crystal  system  functional  remark  Ge Bader charge (ground state) [e]  QTAIM charge of Ge in the presence of the core hole, including the hole's charge [e]
Ge(100)-p(2×2) (clean, buckled dimers)  surface Ge atom (bonded to 2 Ge, and to Mo of the adsorbate; 0.1 Å below the adsorbate-free surface's top heavy atom) beside the adsorbed product of the step MoO2Cl* → MoO2* + Cl* (earlier: MoO2Cl2 dissociates at its bond to Cl), at a coverage of 0.78/nm²  r2SCAN on r2SCAN+rVV10 geometries  the product may have lower forms  -0.07  -0.36
bare Si0.5Ge0.5(100), with buckled dimers (p(2×2))  surface Ge atom (bonded to 2 Si and Ge, and to Al of the adsorbate; 0.3 Å below the adsorbate-free surface's top heavy atom) beside intact adsorbed AlMe2Cl, coverage 0.82 per nm²  r2SCAN on r2SCAN+rVV10 geometries  one random arrangement of the alloy; at best metastable, as a reacted form is lower  -0.53  -0.93